Relaxed structures from a DFT study of these cases:
- an N vacancy with added F near the interface of Si3N4 on the polar faces of GaN
- an N vacancy near the interface of Si3N4 on the polar faces of GaN

They can include metastable forms and reference structures, such as a clean host or a free molecule. Learned potentials proposed many of the starting structures, and made any amorphous part.

A periodic cell (FGa75H21N145Si50), relaxed in r2SCAN:
292
Lattice="11.4786 0 0 -0.4415 11.4701 0 -0.2932 -0.2245 23.9293" pbc="T T T"
H 7.189 10.329 0.026
N 10.158 1.228 0.445
N 0.03 6.623 0.55
N 9.183 4.399 0.69
N 1.68 0.434 0.844
N 6.986 1.97 0.796
N 3.835 2.715 0.845
N 0.759 3.561 0.84
N 6.126 4.983 0.761
N 2.161 8.86 0.829
N 10.531 9.634 0.777
N 4.304 11.096 0.797
N 3.052 5.781 0.859
N 8.295 7.356 0.922
N 5.255 8.082 0.887
N 7.405 10.41 1.01
Ga 8.732 2.5 1.245
Ga 10.126 7.839 1.339
Ga 9.222 10.973 1.304
Ga 0.395 1.678 1.359
Ga 5.687 3.177 1.407
Ga 10.947 4.873 1.417
Ga 4.747 6.265 1.407
Ga 1.78 7.033 1.362
Ga 0.832 10.184 1.379
Ga 6.524 0.284 1.457
Ga 3.366 0.904 1.456
Ga 2.578 4.091 1.458
Ga 7.84 5.561 1.453
Ga 6.989 8.618 1.548
Ga 3.909 9.34 1.491
N 0.341 1.756 3.334
N 8.778 2.522 3.264
N 10.952 4.846 3.335
N 1.68 7.102 3.346
N 10.089 7.857 3.303
N 9.202 10.949 3.286
N 6.519 0.215 3.404
N 3.46 0.963 3.405
N 5.641 3.277 3.366
N 2.557 4.02 3.401
N 7.859 5.561 3.375
N 4.801 6.33 3.379
N 3.895 9.375 3.409
N 0.799 10.134 3.355
N 6.984 8.624 3.453
Ga 1.665 0.464 3.974
Ga 10.07 1.252 3.972
Ga 6.997 2.015 3.958
Ga 3.887 2.754 4.019
Ga 0.79 3.529 3.987
Ga 9.195 4.283 3.977
Ga 6.086 5.046 4.019
Ga 3.012 5.822 3.98
Ga -0.066 6.616 4.005
Ga 8.332 7.347 4.007
Ga 2.107 8.874 4.013
Ga 10.511 9.659 3.96
Ga 7.436 10.438 3.994
Ga 4.329 11.17 4.046
Ga 5.214 8.095 4.054
N 1.663 0.485 5.947
N 10.06 1.253 5.93
N 6.982 2.014 5.929
N 0.789 3.548 5.94
N 9.192 4.303 5.93
N 3.003 5.833 5.947
N 8.311 7.364 5.948
N 10.497 9.667 5.922
N 7.42 10.432 5.945
N 3.881 2.777 5.968
N 6.089 5.06 5.963
N -0.085 6.607 5.951
N 5.203 8.116 5.99
N 2.11 8.897 5.962
N 4.322 11.181 5.987
Ga 6.535 0.235 6.59
Ga 3.432 0.996 6.589
Ga 0.345 1.77 6.58
Ga 8.737 2.523 6.578
Ga 5.65 3.273 6.593
Ga 2.556 4.054 6.596
Ga 10.956 4.819 6.585
Ga 7.857 5.576 6.565
Ga 4.76 6.326 6.611
Ga 1.689 7.109 6.588
Ga 10.072 7.89 6.577
Ga 6.977 8.646 6.576
Ga 3.874 9.396 6.602
Ga 0.781 10.173 6.588
Ga 9.179 10.943 6.573
N 3.435 1.012 8.535
N 0.338 1.793 8.538
N 8.727 2.538 8.531
N 5.64 3.275 8.546
N 10.963 4.837 8.539
N 7.845 5.592 8.504
N 1.689 7.125 8.534
N 10.064 7.91 8.521
N 6.96 8.654 8.525
N 3.867 9.394 8.544
N 9.157 10.956 8.524
N 6.514 0.232 8.552
N 2.554 4.063 8.558
N 4.758 6.326 8.565
N 0.773 10.181 8.562
Ga 9.18 4.338 9.131
Ga -0.08 6.642 9.146
Ga 8.293 7.376 9.127
Ga 1.671 0.524 9.155
Ga 10.054 1.263 9.165
Ga 6.965 2.014 9.184
Ga 3.872 2.789 9.212
Ga 0.804 3.563 9.226
Ga 6.098 5.051 9.174
Ga 2.981 5.843 9.221
Ga 5.198 8.121 9.163
Ga 2.112 8.897 9.189
Ga 10.462 9.696 9.178
Ga 7.4 10.43 9.179
Ga 4.288 11.181 9.169
N 8.296 7.396 11.046
N 1.664 0.542 11.088
N 10.037 1.274 11.106
N 9.184 4.381 11.059
N 6.106 5.021 11.132
N -0.074 6.693 11.074
N 5.189 8.102 11.111
N 7.377 10.425 11.149
N 4.243 11.143 11.106
N 6.972 1.998 11.154
N 3.867 2.797 11.17
N 0.808 3.589 11.218
N 2.962 5.873 11.177
N 2.094 8.923 11.175
N 10.426 9.751 11.167
Ga 0.755 10.235 11.578
Ga 6.439 0.199 11.72
Ga 8.759 2.597 11.689
Ga 10.95 4.919 11.663
Ga 7.846 5.64 11.743
Ga 4.764 6.296 11.734
Ga 10.046 7.926 11.724
Ga 6.961 8.618 11.721
Ga 3.414 0.997 11.826
Ga 0.325 1.775 11.806
Ga 5.639 3.241 11.782
Ga 3.881 9.352 11.79
Ga 9.08 11.034 11.826
Ga 2.583 4.099 11.932
Ga 1.648 7.151 11.868
H 0.267 1.575 13.338
H 3.501 1.008 13.393
F 0.599 10.479 13.444
N 8.999 2.94 13.54
N 6.124 0.037 13.566
N 10.835 5.235 13.61
N 4.987 6.147 13.629
N 9.967 7.84 13.624
N 6.963 8.288 13.612
N 8.097 5.758 13.664
N 2.964 4.294 13.808
N 1.367 7.347 13.79
N 3.995 8.777 13.838
N 9.063 -0.047 13.905
N 5.6 3.14 13.885
H 0.033 4.572 14.021
H 6.576 3.41 14.072
Si 9.19 4.56 14.1
Si 8.385 7.415 14.168
Si 5.463 7.651 14.237
H 4.271 9.703 14.205
Si -0.231 6.898 14.292
H 0.509 2.626 14.428
Si 4.566 4.671 14.372
H 9.365 10.9 14.42
Si 5.703 1.353 14.648
Si 6.998 11.153 14.618
Si 8.921 1.682 14.691
Si 2.37 8.408 14.749
N 0.607 3.35 15.147
Si 1.048 10.349 15.226
N 7.349 1.359 15.297
Si 2.215 3.876 15.281
N 1.649 0.616 15.454
N 10.798 10.467 15.698
N 10.211 1.737 15.85
N 3.401 2.693 15.839
N 9.263 4.247 15.756
N 4.729 0.442 15.926
N 5.712 7.642 15.938
N 8.485 7.838 15.876
N 6.628 10.16 15.938
N -0.373 6.788 16.037
N 4.717 4.815 16.1
Si 0.007 0.661 16.2
Si 10.683 3.372 16.177
Si 3.068 1.116 16.272
N 2.851 7.924 16.35
H 9.107 5.015 16.396
N 1.974 5.223 16.412
Si 7.066 8.574 16.465
Si 9.821 7.573 16.927
Si 4.551 3.314 16.988
Si 4.441 7.885 17.003
Si 5.319 10.839 16.95
H 6.474 2.072 17.112
N 1.379 10.022 17.077
Si 3.469 5.381 17.23
Si 0.521 5.725 17.166
Si -0.275 10.136 17.351
N -0.372 4.167 17.613
N 4.31 9.548 17.585
N 5.719 2.35 17.742
Si 2.574 9.124 17.733
H 6.841 6.011 17.848
N 2.605 1.328 17.911
N -0.126 0.276 17.971
N 10.334 8.877 17.982
N 9.424 6.399 18.103
N 6.886 0.102 18.2
N 3.508 3.97 18.202
N 4.157 6.63 18.172
N 7.112 8.744 18.176
H 2.095 0.561 18.323
N 0.642 6.71 18.616
H 8.744 2.107 18.684
Si 7.953 5.955 18.809
Si 2.691 2.693 18.934
Si 7.403 10.338 18.909
Si 10.086 3.852 19.048
N 9.668 2.173 19.102
Si 5.927 1.246 19.175
N 8.376 4.388 19.35
Si 10.397 0.653 19.384
Si 10.595 6.48 19.389
N 2.179 8.782 19.442
N 9.01 10.644 19.52
Si 6.529 8.098 19.747
Si 10.136 9.263 19.673
Si 4.317 6.231 19.881
N 4.998 -0.108 19.977
N 1.327 2.987 19.975
Si 1.636 7.214 19.993
N 3.85 2.255 20.106
N 10.951 4.937 20.081
N 5.461 4.857 20.199
N 2.596 5.807 20.31
N 7.523 6.827 20.26
N 9.926 7.734 20.343
N 4.93 7.89 20.327
N 6.666 9.727 20.342
N 6.428 2.433 20.395
N 2.165 0.28 20.526
Si 7.136 4.002 20.452
Si 1.147 4.61 20.625
N -0.004 9.854 20.633
Si 1.744 10.023 20.638
Si 3.795 0.707 20.809
Si 4.919 3.323 20.771
Si 4.805 9.703 20.841
N 11.006 0.911 21.13
Si 1.147 1.562 21.061
H -0.363 10.688 21.119
Si 8.716 7.339 21.485
H 0.192 8.2 21.546
N 0.726 7.331 21.594
N 3.163 9.854 21.731
Si 7.287 10.067 21.938
N 8.383 0.259 22.152
N 7.372 4.279 22.188
N 0.784 4.799 22.333
N 8.227 8.714 22.337
N 4.519 3.616 22.419
N 9.56 5.994 22.373
N 5.558 10.133 22.435
H 7.58 0.799 22.498
N 4.095 0.928 22.484
Si 9.818 1.238 22.49
N 1.681 2.273 22.547
N 10.125 3.011 22.523
H 5.5 6.108 22.56
Si -0.152 6.207 22.662
Si 8.976 4.373 22.845
Si 5.79 4.71 22.939
Si 0.384 3.325 23.047
Si 4.073 10.82 22.98
Si 3.431 2.39 23.054
H 1.93 8.634 23.736
H 10.166 9.391 23.685
H 7.948 7.294 23.84
H 4.997 7.914 23.796

A periodic cell (FGa75H21N145Si50, charge +2), relaxed in r2SCAN:
292
Lattice="11.4786 0 0 -0.4415 11.4701 0 -0.2932 -0.2245 23.9293" pbc="T T T"
H 7.198 10.323 0.029
N 10.162 1.226 0.448
N 0.041 6.626 0.546
N 9.193 4.399 0.692
N 1.684 0.433 0.848
N 6.99 1.969 0.798
N 3.844 2.707 0.849
N 0.767 3.56 0.844
N 6.133 4.979 0.766
N 2.165 8.859 0.835
N 10.535 9.635 0.784
N 4.304 11.087 0.789
N 3.058 5.777 0.865
N 8.302 7.354 0.925
N 5.261 8.078 0.895
N 7.409 10.407 1.014
Ga 8.734 2.5 1.252
Ga 10.131 7.84 1.343
Ga 9.225 10.971 1.312
Ga 0.401 1.677 1.366
Ga 5.693 3.175 1.416
Ga 10.956 4.873 1.421
Ga 4.753 6.263 1.413
Ga 1.788 7.032 1.368
Ga 0.836 10.183 1.385
Ga 6.527 0.282 1.457
Ga 3.37 0.898 1.462
Ga 2.587 4.087 1.464
Ga 7.848 5.561 1.458
Ga 3.914 9.335 1.497
Ga 6.995 8.615 1.556
N 0.342 1.756 3.341
N 8.78 2.523 3.271
N 10.955 4.846 3.34
N 10.091 7.858 3.311
N 9.203 10.951 3.295
N 6.52 0.216 3.408
N 3.462 0.963 3.412
N 5.644 3.278 3.374
N 2.561 4.018 3.409
N 7.862 5.563 3.381
N 4.804 6.331 3.387
N 1.684 7.103 3.355
N 3.898 9.376 3.417
N 0.801 10.135 3.364
N 6.988 8.625 3.462
Ga 1.667 0.465 3.977
Ga 10.072 1.254 3.975
Ga 6.998 2.017 3.961
Ga 3.891 2.754 4.023
Ga 0.791 3.529 3.987
Ga 9.196 4.286 3.979
Ga 6.09 5.047 4.022
Ga 3.016 5.822 3.979
Ga -0.064 6.617 4.005
Ga 8.334 7.347 4.01
Ga 2.109 8.876 4.015
Ga 10.513 9.661 3.962
Ga 7.437 10.44 3.996
Ga 4.332 11.172 4.048
Ga 5.217 8.095 4.056
N 10.059 1.257 5.941
N 6.978 2.022 5.94
N 0.787 3.548 5.946
N 9.187 4.308 5.939
N 10.499 9.673 5.933
N 1.663 0.487 5.959
N 3.884 2.779 5.979
N 6.089 5.064 5.972
N 3.004 5.833 5.954
N -0.088 6.608 5.958
N 8.311 7.366 5.96
N 5.204 8.12 5.997
N 2.11 8.902 5.973
N 7.42 10.438 5.955
N 4.322 11.186 5.995
Ga 6.534 0.243 6.587
Ga 3.432 1.001 6.588
Ga 0.344 1.771 6.58
Ga 8.735 2.527 6.576
Ga 5.65 3.283 6.6
Ga 2.553 4.053 6.589
Ga 10.952 4.819 6.579
Ga 7.852 5.579 6.57
Ga 4.761 6.329 6.606
Ga 1.688 7.109 6.575
Ga 10.072 7.895 6.57
Ga 6.977 8.652 6.573
Ga 3.878 9.402 6.594
Ga 0.782 10.178 6.587
Ga 9.179 10.948 6.572
N 3.431 1.02 8.548
N 8.723 2.544 8.538
N 10.954 4.834 8.543
N 7.83 5.599 8.526
N 1.685 7.123 8.532
N 10.064 7.92 8.527
N 6.96 8.664 8.534
N 3.872 9.405 8.547
N 9.158 10.962 8.538
N 6.511 0.247 8.559
N 0.336 1.79 8.554
N 5.636 3.3 8.572
N 2.544 4.06 8.56
N 4.752 6.337 8.574
N 0.776 10.187 8.592
Ga 9.169 4.342 9.126
Ga -0.088 6.638 9.12
Ga 8.295 7.385 9.116
Ga 5.199 8.13 9.15
Ga 1.674 0.535 9.158
Ga 10.047 1.273 9.163
Ga 6.961 2.03 9.182
Ga 3.867 2.798 9.209
Ga 0.795 3.562 9.219
Ga 6.082 5.076 9.198
Ga 2.977 5.835 9.193
Ga 2.124 8.89 9.156
Ga 10.458 9.702 9.169
Ga 7.396 10.445 9.168
Ga 4.287 11.194 9.159
N 8.311 7.413 11.043
N 1.668 0.537 11.139
N 10.025 1.29 11.112
N 9.161 4.391 11.063
N -0.088 6.684 11.054
N 5.19 8.119 11.118
N 7.373 10.447 11.149
N 4.238 11.164 11.106
N 6.958 2.029 11.162
N 3.858 2.808 11.176
N 0.79 3.575 11.229
N 6.064 5.082 11.217
N 2.946 5.855 11.158
N 2.112 8.909 11.17
N 10.439 9.768 11.222
Ga 0.782 10.217 11.478
Ga 10.932 4.911 11.648
Ga 6.435 0.226 11.711
Ga 8.744 2.611 11.693
Ga 7.848 5.667 11.739
Ga 4.699 6.352 11.733
Ga 10.059 7.924 11.716
Ga 6.975 8.636 11.684
Ga 3.43 1.015 11.839
Ga 0.302 1.77 11.819
Ga 5.624 3.268 11.783
Ga 1.628 7.128 11.787
Ga 3.898 9.385 11.776
Ga 9.065 11.061 11.827
Ga 2.56 4.086 11.92
H 3.542 1.062 13.415
H 0.242 1.495 13.354
N 8.983 2.956 13.55
N 6.099 0.076 13.555
N 10.824 5.21 13.599
N 10.054 7.82 13.622
N 7.03 8.276 13.574
N 8.084 5.783 13.671
N 2.912 4.27 13.819
N 4.544 6.374 13.807
N 1.463 7.185 13.754
N 4.069 8.786 13.815
F 1.395 10.022 13.829
N 9.025 0.003 13.911
N 5.576 3.221 13.878
H 0.004 4.522 13.995
H 6.548 3.48 14.092
Si 9.174 4.573 14.101
Si 8.456 7.424 14.165
Si -0.173 6.835 14.291
Si 5.558 7.772 14.259
H 4.04 9.681 14.313
H 0.448 2.616 14.434
Si 4.488 4.656 14.413
H 9.316 10.952 14.436
Si 2.951 7.486 14.508
Si 5.653 1.375 14.639
Si 6.965 11.201 14.611
Si 8.873 1.717 14.71
N 0.559 3.333 15.157
N 7.295 1.399 15.301
Si 2.171 3.841 15.299
Si 0.906 10.541 15.26
N 1.595 0.712 15.517
N 10.716 10.574 15.657
N 3.411 2.706 15.844
N 9.229 4.283 15.759
N 4.698 0.431 15.917
N 10.132 1.77 15.916
N 5.84 7.625 15.938
N 8.556 7.884 15.856
N 6.629 10.169 15.907
N -0.345 6.742 16.026
N 4.717 4.831 16.112
Si 10.633 3.402 16.19
N 3.027 7.708 16.209
Si -0.066 0.739 16.291
Si 3.079 1.143 16.297
H 9.059 5.045 16.404
N 1.96 5.18 16.423
Si 7.145 8.612 16.468
N 1.347 9.77 16.743
Si 9.855 7.533 16.917
Si 5.313 10.83 16.93
Si 4.562 3.332 17.009
Si 4.564 7.819 17.007
H 6.477 2.074 17.102
Si 3.457 5.395 17.242
Si 0.511 5.682 17.178
Si -0.291 10.098 17.281
N 4.279 9.501 17.466
N -0.382 4.152 17.623
Si 2.585 9.001 17.564
N 5.72 2.346 17.733
H 6.861 5.984 17.842
N 2.613 1.323 17.924
N -0.052 0.219 17.989
N 10.358 8.855 17.95
N 9.435 6.381 18.096
N 6.869 0.087 18.18
N 3.509 3.975 18.207
N 4.195 6.616 18.189
N 7.13 8.757 18.171
H 2.079 0.583 18.355
H 8.8 2.063 18.647
N 0.646 6.689 18.596
Si 7.965 5.932 18.812
Si 7.404 10.347 18.909
Si 2.71 2.694 18.953
N 9.714 2.138 19.087
Si 10.099 3.829 19.074
Si 5.915 1.245 19.172
N 2.146 8.795 19.3
Si 10.428 0.625 19.428
N 8.398 4.367 19.357
Si 10.604 6.462 19.393
N 9.026 10.633 19.49
Si 10.147 9.251 19.65
Si 6.553 8.097 19.753
Si 4.347 6.219 19.905
N 5.001 -0.125 19.952
N 1.353 2.987 19.988
Si 1.646 7.217 19.957
N 3.896 2.235 20.083
N 10.972 4.925 20.084
N 5.48 4.841 20.201
N 2.615 5.82 20.293
N 7.539 6.818 20.252
N 9.931 7.73 20.322
N 4.948 7.892 20.313
N 6.681 9.73 20.338
N 6.451 2.416 20.393
N 2.173 0.286 20.5
Si 7.158 3.983 20.465
Si 1.168 4.612 20.639
N 0.019 9.848 20.578
Si 1.763 10.027 20.565
Si 3.807 0.689 20.802
Si 4.944 3.307 20.781
Si 4.815 9.698 20.831
N 11.025 0.894 21.142
Si 1.162 1.557 21.075
H -0.338 10.647 21.119
Si 8.731 7.334 21.485
H 0.202 8.197 21.515
N 0.738 7.331 21.558
N 3.164 9.842 21.673
Si 7.293 10.065 21.943
N 8.392 0.255 22.145
N 7.386 4.272 22.192
N 0.804 4.801 22.338
N 8.238 8.712 22.324
N 4.531 3.601 22.42
N 9.578 5.992 22.362
N 5.554 10.122 22.423
H 7.584 0.805 22.463
N 4.095 0.912 22.474
Si 9.823 1.234 22.512
N 10.141 3.007 22.518
N 1.694 2.269 22.553
H 5.505 6.095 22.556
Si -0.134 6.21 22.662
Si 8.991 4.37 22.85
Si 5.8 4.701 22.948
Si 4.07 10.805 22.974
Si 3.443 2.377 23.062
Si 0.397 3.325 23.054
H 1.931 8.633 23.743
H 10.172 9.393 23.692
H 7.952 7.289 23.844
H 5.003 7.909 23.804

A periodic cell (FGa75H21N145Si50, charge +2), relaxed in r2SCAN:
292
Lattice="11.4786 0 0 -0.4415 11.4701 0 -0.2932 -0.2245 23.9293" pbc="T T T"
H 7.207 10.331 0.029
N 10.15 1.233 0.452
N 0.027 6.631 0.545
N 9.178 4.404 0.693
N 6.98 1.974 0.802
N 3.829 2.715 0.846
N 0.753 3.567 0.844
N 6.117 4.984 0.759
N 2.155 8.867 0.835
N 10.527 9.642 0.785
N 4.293 11.097 0.791
N 1.673 0.44 0.855
N 3.046 5.783 0.867
N 8.291 7.361 0.925
N 5.251 8.085 0.892
N 7.402 10.414 1.016
Ga 8.725 2.506 1.25
Ga 10.122 7.845 1.339
Ga 9.217 10.978 1.313
Ga 0.389 1.686 1.366
Ga 5.68 3.181 1.409
Ga 10.943 4.881 1.419
Ga 4.742 6.27 1.407
Ga 1.775 7.039 1.362
Ga 0.827 10.19 1.387
Ga 6.515 0.286 1.453
Ga 3.361 0.906 1.462
Ga 2.573 4.093 1.462
Ga 7.833 5.566 1.45
Ga 3.905 9.343 1.495
Ga 6.984 8.622 1.552
N 0.338 1.763 3.347
N 8.778 2.525 3.273
N 10.953 4.852 3.343
N 10.088 7.864 3.307
N 9.201 10.957 3.298
N 6.514 0.218 3.407
N 3.457 0.967 3.415
N 5.638 3.282 3.371
N 2.554 4.024 3.411
N 7.857 5.567 3.376
N 4.8 6.337 3.384
N 1.679 7.11 3.351
N 3.893 9.382 3.416
N 0.797 10.142 3.368
N 6.983 8.63 3.46
Ga 1.663 0.471 3.978
Ga 10.07 1.259 3.98
Ga 6.994 2.018 3.952
Ga 3.886 2.758 4.019
Ga 0.787 3.534 3.991
Ga 9.192 4.29 3.971
Ga 6.085 5.052 4.014
Ga 3.01 5.83 3.973
Ga -0.066 6.625 4.004
Ga 8.332 7.353 4.002
Ga 2.107 8.881 4.014
Ga 10.51 9.664 3.961
Ga 7.434 10.445 3.992
Ga 4.327 11.175 4.05
Ga 5.212 8.102 4.053
N 6.984 2.019 5.933
N 9.193 4.309 5.933
N 10.501 9.676 5.932
N 1.663 0.493 5.97
N 10.067 1.259 5.956
N 3.884 2.779 5.977
N 0.79 3.55 5.962
N 6.092 5.064 5.964
N 3.003 5.843 5.95
N -0.081 6.619 5.959
N 8.317 7.371 5.951
N 5.204 8.125 5.996
N 2.111 8.907 5.973
N 7.424 10.441 5.951
N 4.322 11.187 6.001
Ga 6.538 0.241 6.584
Ga 3.434 1.002 6.592
Ga 0.35 1.773 6.591
Ga 8.735 2.532 6.569
Ga 5.654 3.278 6.584
Ga 2.566 4.065 6.581
Ga 10.953 4.833 6.569
Ga 7.859 5.585 6.554
Ga 4.765 6.332 6.597
Ga 1.694 7.12 6.588
Ga 10.075 7.901 6.574
Ga 6.981 8.653 6.564
Ga 3.875 9.401 6.605
Ga 0.783 10.177 6.587
Ga 9.181 10.943 6.573
N 8.728 2.547 8.539
N 5.644 3.278 8.548
N 10.963 4.856 8.538
N 7.854 5.6 8.501
N 10.074 7.93 8.531
N 6.971 8.661 8.519
N 9.164 10.956 8.542
N 6.522 0.238 8.557
N 3.434 1.017 8.56
N 0.349 1.793 8.613
N 2.57 4.079 8.558
N 4.769 6.329 8.558
N 1.699 7.143 8.55
N 3.868 9.399 8.563
N 0.776 10.187 8.583
Ga 10.025 1.261 9.138
Ga 9.181 4.349 9.123
Ga -0.075 6.661 9.133
Ga 8.303 7.385 9.112
Ga 5.214 8.12 9.138
Ga 1.696 0.491 9.165
Ga 6.964 2.019 9.18
Ga 3.88 2.799 9.208
Ga 0.819 3.614 9.164
Ga 6.108 5.056 9.157
Ga 2.999 5.86 9.208
Ga 2.11 8.916 9.206
Ga 10.475 9.707 9.202
Ga 7.401 10.431 9.174
Ga 4.301 11.187 9.162
N 8.318 7.404 11.036
N 10.034 1.279 11.147
N 9.196 4.386 11.056
N 6.125 5.02 11.119
N -0.062 6.706 11.069
N 5.216 8.091 11.09
N 4.245 11.151 11.108
N 1.669 0.524 11.197
N 6.982 2 11.161
N 3.872 2.802 11.174
N 0.823 3.625 11.231
N 2.978 5.883 11.176
N 2.089 8.96 11.229
N 10.433 9.771 11.212
N 7.381 10.431 11.151
Ga 0.333 1.823 11.416
Ga 6.446 0.2 11.72
Ga 8.744 2.624 11.703
Ga 10.941 4.948 11.66
Ga 7.856 5.654 11.728
Ga 4.79 6.292 11.724
Ga 10.055 7.93 11.722
Ga 6.98 8.617 11.71
Ga 3.919 9.343 11.735
Ga 5.651 3.25 11.773
Ga 1.659 7.158 11.824
Ga 0.73 10.225 11.774
Ga 3.459 1.013 11.854
Ga 2.614 4.116 11.936
Ga 9.063 11.023 11.86
H 3.546 1.044 13.425
N 9.031 2.953 13.548
H 0.436 10.38 13.535
N 6.094 0.011 13.557
N 10.86 5.249 13.604
N 8.134 5.786 13.64
N 5.04 6.081 13.62
N 10.029 7.862 13.629
N 7.025 8.277 13.6
N 2.95 4.312 13.808
N 1.401 7.367 13.784
N 4.152 8.608 13.788
N 9.039 -0.018 13.907
N 5.577 3.115 13.878
H 0.044 4.562 14.003
H 6.549 3.38 14.086
Si 9.204 4.584 14.093
Si 8.444 7.432 14.164
Si 5.584 7.559 14.232
H 4.373 9.541 14.172
Si -0.206 6.891 14.308
Si 4.567 4.631 14.374
H 0.51 2.554 14.508
F 2.272 9.861 14.511
H 9.322 10.935 14.46
Si 5.651 1.336 14.625
Si 2.652 8.097 14.642
Si 6.971 11.16 14.611
Si 8.871 1.707 14.705
N 0.572 3.357 15.121
Si 0.817 10.532 15.169
N 7.301 1.367 15.277
Si 2.19 3.886 15.275
N 1.527 0.719 15.446
N 9.241 4.301 15.749
N 10.63 10.58 15.695
N 3.368 2.7 15.824
N 4.682 0.446 15.906
N 10.136 1.794 15.896
N 5.754 7.61 15.942
N 8.507 7.857 15.867
N 6.607 10.159 15.921
N -0.371 6.777 16.037
N 4.705 4.804 16.096
Si 10.643 3.42 16.177
Si -0.1 0.737 16.305
Si 3.028 1.133 16.253
N 2.897 7.864 16.284
H 9.071 5.067 16.389
N 1.956 5.224 16.4
Si 7.081 8.583 16.461
N 1.263 9.869 16.795
Si 9.814 7.549 16.933
Si 5.293 10.847 16.931
Si 4.533 3.308 16.985
Si 4.481 7.869 17.009
H 6.456 2.071 17.105
Si 3.456 5.372 17.226
Si 0.509 5.716 17.175
Si -0.35 10.122 17.306
N 4.25 9.551 17.505
N -0.378 4.168 17.614
Si 2.52 9.11 17.606
N 5.695 2.342 17.729
H 6.833 5.996 17.843
N 2.567 1.313 17.891
N -0.105 0.25 18.006
N 10.302 8.87 17.971
N 9.412 6.383 18.102
N 6.851 0.098 18.183
N 3.481 3.959 18.188
N 4.144 6.625 18.16
N 7.088 8.751 18.167
H 2.051 0.566 18.333
N 0.62 6.713 18.6
H 8.74 2.095 18.706
Si 7.937 5.942 18.813
Si 2.678 2.681 18.932
Si 7.374 10.345 18.904
N 9.679 2.161 19.091
Si 10.077 3.846 19.06
Si 5.888 1.248 19.171
N 2.113 8.824 19.329
Si 10.384 0.644 19.432
N 8.372 4.377 19.354
Si 10.581 6.474 19.395
N 8.989 10.645 19.507
Si 6.518 8.097 19.747
Si 10.111 9.262 19.671
Si 4.309 6.227 19.879
N 4.976 -0.123 19.958
N 1.329 2.99 19.98
Si 1.621 7.233 19.957
N 3.869 2.232 20.066
N 10.951 4.934 20.078
N 5.448 4.85 20.185
N 2.584 5.826 20.285
N 7.509 6.824 20.255
N 9.906 7.734 20.333
N 4.91 7.894 20.302
N 6.651 9.728 20.336
N 6.422 2.424 20.388
N 2.144 0.293 20.502
Si 7.13 3.99 20.458
Si 1.147 4.618 20.628
N -0.021 9.858 20.61
Si 1.724 10.037 20.593
Si 3.78 0.693 20.801
Si 4.911 3.315 20.763
Si 4.787 9.701 20.829
N 10.995 0.907 21.144
Si 1.135 1.566 21.07
H -0.378 10.669 21.133
Si 8.701 7.338 21.487
H 0.178 8.205 21.522
N 0.716 7.34 21.561
N 3.137 9.851 21.689
Si 7.266 10.069 21.938
N 8.368 0.26 22.153
N 7.363 4.277 22.187
N 0.783 4.806 22.331
N 8.211 8.716 22.329
N 4.505 3.609 22.408
N 9.555 5.996 22.365
N 5.531 10.125 22.423
H 7.561 0.809 22.476
N 4.073 0.921 22.473
Si 9.801 1.241 22.511
N 10.118 3.014 22.523
H 5.483 6.102 22.55
N 1.671 2.275 22.55
Si -0.156 6.215 22.656
Si 8.969 4.375 22.847
Si 5.777 4.706 22.938
Si 4.05 10.813 22.973
Si 3.421 2.385 23.057
Si 0.376 3.332 23.051
H 1.921 8.644 23.742
H 10.166 9.404 23.693
H 7.942 7.301 23.844
H 4.993 7.919 23.801
